{"formula": "W8SiC3", "sg": "No. 166", "xc": "SevenNet-l3i5 (machine-learned potential)", "volume per atom [Å³ per atom]": 13.5}